WC predicts that Ti8FeCoRh2 in I4/mmm (remark: doubtful: it includes the strain energy of another functional's geometry) has a mixing enthalpy with respect to P4/mmm Ti₄CoRh and P4/mmm Ti₄FeRh of 0.771 meV atom⁻¹.